compound	system	method	result
reactant complex of the gas-phase protolysis Ir(EtCp)(cod) + HCl → Ir(cod)Cl + EtCpH	singlet; EtCpH: 1-ethylcyclopentadiene, cod: 1,5-cyclooctadiene	ωB97X-D3(BJ)	S − S(separated reactants) at 298 K and 1 bar -138.6 J/(mol K); net charge of the first reactant fragment from Hirshfeld population analysis 0.05 e
association complex formed by WF6 and Al(CH3)2Cl in the gas phase before they exchange ligands to yield WClF5 and Al(CH3)2F	singlet spin state	ωB97X-D3(BJ)	S − S(separated reactants) at 298 K and 1 bar -138.8 J/(mol K); net charge of the first reactant fragment from Hirshfeld population analysis 0.20 e
product complex of the gas-phase protolysis RhCp(CO)2 + HI → RhI(CO)2 + CpH	singlet spin state	ωB97X-D3(BJ)	S − S(separated reactants) at 298 K and 1 bar -141.6 J/(mol K); net charge of the first reactant fragment from Hirshfeld population analysis 0.23 e
the product complex of the gas-phase ligand exchange ZrCl4 + Zn(C2H5)2 → Zr(C2H5)Cl3 + Zn(C2H5)Cl	singlet	ωB97X-D3(BJ)	S − S(separated reactants) at 298 K and 1 bar -164.1 J/(mol K); additional inter-reactant Zr–C bond distance 2.66 Å; Mayer bond order of the additional Zr–C bond between the two reactants 0.20; additional inter-reactant Zr–H bond distance 2.31 Å; Mayer bond order of the additional Zr–H bond between the two reactants 0.15; additional inter-reactant Cl–Zn bond distance 2.34 Å
intermediate of the gas-phase reaction Al(CH3CH(CH3)O)(CH3)2 + SiH(OSiH3)3 → Al(Si(OSiH3)3)(CH3)2 + CH3CH(CH3)OH	singlet, whose only reacting bonds are the old Al-O and the new H-O; second reactant: a molecular model of a hydride; surface modeled: silica	ωB97X-D3(BJ)	S − S(separated reactants) at 298 K and 1 bar -215.2 J/(mol K); additional inter-reactant Al–O bond distance 1.85 Å; Mayer bond order of the additional Al–O bond between the two reactants 0.65; net charge of the first reactant fragment from Hirshfeld population analysis 0.18 e
the product complex of the gas-phase reaction Al(CH3CH(CH3)O)(CH3)2 + Si(OH)(OSiH3)3 → Al(OSi(OSiH3)3)(CH3)2 + CH3CH(CH3)OH	singlet; second reactant: a molecular model of a lone silanol; surface modeled: silica	ωB97X-D3(BJ)	S − S(separated reactants) at 298 K and 1 bar -244.8 J/(mol K); net charge of the first reactant fragment from Hirshfeld population analysis 0.15 e
reactant complex of the gas-phase abstraction Ru(C6H6)(chd) + H → Ru(cyclo[CH2CHCHCHCHCH])(C6H6) + H2	doublet; chd: 1,3-cyclohexadiene	ωB97X-D3(BJ)	S − S(separated reactants) at 298 K and 1 bar -89.3 J/(mol K); additional inter-reactant Ru–H bond distance 1.61 Å; Mayer bond order of the additional Ru–H bond between the two reactants 0.88; net charge of the first reactant fragment from Hirshfeld population analysis 0.13 e; net unpaired spin population on the atoms from the first reactant 0.97
an intermediate of the gas-phase ligand exchange InF3 + AlCl3 → InClF2 + AlCl2F	singlet, with both the old and the new bonds	ωB97X-D3(BJ)	S − S(separated reactants) at 298 K and 1 bar -157.7 J/(mol K); net charge of the first reactant fragment from Hirshfeld population analysis -0.01 e
association complex formed by MoO2I2 and Al(CH3)3 in the gas phase before they exchange ligands to yield MoO2(CH3)I and Al(CH3)2I	singlet spin state	ωB97X-D3(BJ)	S − S(separated reactants) at 298 K and 1 bar -164.1 J/(mol K); additional inter-reactant O–Al bond distance 2.07 Å; Mayer bond order of the additional O–Al bond between the two reactants 0.31; net charge of the first reactant fragment from Hirshfeld population analysis 0.25 e
an intermediate of the gas-phase ligand exchange MoH2Cp2 + AlCl3 → MoH2CpCl + AlCpCl2	singlet, with both the old and the new bonds	ωB97X-D3(BJ)	S − S(separated reactants) at 298 K and 1 bar -174.5 J/(mol K); net charge of the first reactant fragment from Hirshfeld population analysis 0.32 e
the reactant complex of the gas-phase oxidative addition WCp2 + Si2H6 → W(SiH3)2Cp2	triplet	ωB97X-D3(BJ)	S − S(separated reactants) at 298 K and 1 bar -137.0 J/(mol K); net charge of the first reactant fragment from Hirshfeld population analysis 0.04 e; net unpaired spin population on the atoms from the first reactant 1.96
exit-channel complex of the gas-phase Pt(CH3)2(CO)2 + BH3 → PtH(CH3)(CO)2 + BH2CH3 ligand exchange	singlet spin state	ωB97X-D3(BJ)	S − S(separated reactants) at 298 K and 1 bar -159.3 J/(mol K); additional inter-reactant Pt–B bond distance 2.30 Å; Mayer bond order of the additional Pt–B bond between the two reactants 0.24; additional inter-reactant Pt–H bond distance 1.87 Å; Mayer bond order of the additional Pt–H bond between the two reactants 0.31; net charge of the first reactant fragment from Hirshfeld population analysis 0.26 e